Computed values

CsBaSiTe3 in C2/m was studied in r²SCAN, where its bulk modulus equals 16 GPa.
Nb4VSi3 in I4/mcm was studied in r²SCAN, where its volume equals 15 Å³ per atom.
Within r2SCAN+rVV10, Cs2CaCdCl6 in Fm-3m is found to have a net moment of 0.0 μB per atom.
ScAlO3 in R-3 was studied in r²SCAN, where its density equals 3.97 g/cm³, its energy above competing phases equals 70 meV/atom and its cohesive energy equals 6.74 eV/atom. When ScAlO3 (perovskite, Pnma) is measured, the density is 4.28 g/cm³.
Within r²SCAN, BaLa2O4 in P1 is found to have a hole self-trapping energy of 0.44 eV and a depth of the self-trapped hole's level of 1.32 eV.
Within r2SCAN+rVV10, CdZn15 in P-6m2 (face: (0 0 1)) is found to have a share of the equilibrium shape on {0001} of 41 %.
Within r2SCAN+rVV10, Sc2GeSe4 in Fd-3m is found to have a shear modulus of 8 GPa and a Young's modulus of 24 GPa.
Within evGW0 from r2SCAN, zinc hexafluorostannate in R-3 is found to have a least direct gap by evGW0 of 9.06 eV.
Within r2SCAN+rVV10, HgCdTeSe in R3m is found to have an energy of formation of -0.4 eV per atom.
ScZrP2 in P4/nmm was studied in r2SCAN+rVV10, where its bulk modulus equals 125 GPa.
Within r²SCAN, Al2(NH)(NH2)N in P21 is found to have an energy of formation of -1.0 eV per atom.
Within r2SCAN+D4, GeTaF9 in R-3 is found to have a barrier to sliding of 1.36 meV/Å² and a barrier to sliding, at the harder gap if there are two of 1.73 meV/Å².